Simulation summary

Calculations on hafnium on the gallium site with added hydrogen near the interface of a-Al2O3 on a-InGaZnO4 (a-InGaZnO4 side of interface 1, d = 3.8 Å) with DFT-HSE06 (remark: one site in one model; includes a wider rearrangement of the stack; not checked against measurements) yield a binding energy of H relative to a free H atom (positive if bound), Fermi level at the VBM of amorphous InGaZnO4 of 5.59 eV, a binding energy of H relative to a free H atom (positive if bound), Fermi level at midgap of amorphous InGaZnO4 of 4.28 eV and an energy released on binding a free H atom, with the Fermi level at the conduction-band minimum of amorphous InGaZnO4 of 2.96 eV. Calculations on an O vacancy with added H near the interface of amorphous SiO2 on amorphous InGaZnO4 (0.7 Å into the amorphous InGaZnO4 from interface 2) with DFT-r2SCAN (remark: one site in one model; a lower structure may be missing; the passivant doesn't stay bonded at the defect; includes a wider rearrangement of the stack; its depth differs with its charge; not checked against measurements) yield a binding energy of H relative to a free H atom (positive if bound), Fermi level at the VBM of amorphous InGaZnO4 of 4.63 eV, a binding energy of H relative to a free H atom (positive if bound), Fermi level at midgap of amorphous InGaZnO4 of 3.88 eV and an energy released on binding a free H atom, with the Fermi level at the conduction-band minimum of amorphous InGaZnO4 of 3.12 eV. With DFT-HSE06, we obtain for magnesium on the indium site with added hydrogen near the interface of a-Al2O3 on a-In3GaZn2O8 (a-In3GaZn2O8 side of interface 1, d = 2.4 Å) (remark: one site in one model; not checked against measurements) an energy released on binding a free H atom, with the defect in charge state 0 both before and after of 5.24 eV and an energy released on binding a free H atom, with the Fermi level at the conduction-band minimum of amorphous In3GaZn2O8 of 3.91 eV. Calculations on a regular Si-Si bond with added H near the interface of SiO2 on Si(001) (0.2 Å into the amorphous SiO2 from interface 2) with DFT-r2SCAN (remark: one site in one model; the passivant doesn't stay bonded at the defect; the defect moves or rebonds away from this site; not checked against measurements) yield an energy released on binding a free H atom, with the defect in charge state 0 both before and after of 1.28 eV, a BE relative to gas-phase atomic H (E_F − E_V = 0 in Si, positive = favorable binding) of 1.82 eV and a dissociation energy to release a free H atom with the Fermi level at midgap of Si (positive if bound) of 1.44 eV.